DFT results

Crystal & Space group & Method & Result \\
\hline
CsRbNbF$_{6}$ & No. 163 & DFT (r2SCAN) & spacing between the uppermost valence band and the next one of like spin 0.00 eV \\
AlMoO$_{4}$ & No. 65 & r²SCAN+U & spacing between the uppermost valence band and the next one of like spin 0.94 eV \\
CsK$_{2}$Mn(PO$_{4}$)$_{2}$ & No. 12 & r²SCAN+U & spacing between the uppermost valence band and the next one of like spin 0.01 eV \\
FrNiNbO$_{2}$F$_{4}$ & No. 5 & r²SCAN+U & spacing between the uppermost valence band and the next one of like spin 0.00 eV \\
Ba$_{3}$ZnRuIrO$_{9}$ & No. 164 & DFT (r2SCAN) & spacing between the uppermost valence band and the next one of like spin 0.01 eV \\
PrFe(CN)$_{6}$·4H$_{2}$O & No. 63 & r²SCAN+rVV10 & spacing between the uppermost valence band and the next one of like spin 0.01 eV \\
RbGdO2 & R-3m & DFT (r2SCAN) & spacing between the uppermost valence band and the next one of like spin 0.00 eV \\
RbTlCuBr4 & P-1 & r²SCAN+rVV10 & spacing between the uppermost valence band and the next one of like spin 0.00 eV \\
CuCoF$_{7}$ & No. 74 & r²SCAN+U & spacing between the uppermost valence band and the next one of like spin 0.16 eV \\
CsMnScS$_{3}$ & No. 63 & r²SCAN+rVV10 & spacing between the uppermost valence band and the next one of like spin 0.00 eV \\
BaMnSbF & No. 129 & r²SCAN+rVV10 & spacing between the uppermost valence band and the next one of like spin 0.00 eV \\
Sr$_{3}$AcV$_{2}$O$_{8}$ & No. 5 & r²SCAN+U & spacing between the uppermost valence band and the next one of like spin 0.55 eV \\
SrNi$_{2}$(PO$_{4}$)$_{2}$·2H$_{2}$O & No. 12 & r²SCAN+U & spacing between the uppermost valence band and the next one of like spin 0.23 eV \\
CaP$_{3}$O$_{9}$ & No. 20 & DFT (r2SCAN) & spacing between the uppermost valence band and the next one of like spin 0.00 eV; energy separation between the spin-up and spin-down valence-band maxima 0.05 eV \\
Sm$_{6}$IrO$_{12}$ & No. 148 & DFT (r2SCAN) & spacing between the uppermost valence band and the next one of like spin 0.01 eV \\
CmPN2 & C2/c & DFT (r2SCAN) & spacing between the uppermost valence band and the next one of like spin 0.34 eV \\